crystal; space group; system; method; remark; result
SiC3; P-4m2; -; GGA-PBE; -; bulk modulus 276 GPa
Pb₂TiSnO₆; Fm3̄m; under uniaxial strain of -2% in the [110] direction; GGA-PBE; doubtful; hole mass (harmonic mean over directions) 0.581 m_e
MoMn; Cmmm; -1% uniaxial strain along [100]; GGA-PBEsol; -; "lattice constant a 3.039 Å; lattice constant b 4.244 Å; lattice constant c 4.086 Å; density 9.506 g/cm³; mean distance to the nearest neighbour 2.546 Å; shortest distance from Mn to its first shell of neighbours 2.546 Å"
WNbMo₂; P2/m; lattice parameters set to TaNbMo₂ values; GGA-PBEsol; -; "density of states within about 0.2 eV of the Fermi level 0.462 states/eV per atom; mean Fermi velocity 7.314 10⁵ m/s; Drude plasma energy (mean over directions) 7.092 eV; resistivity times mean free path, ρλ (mean over directions) 8.796 10⁻¹⁶ Ω m²"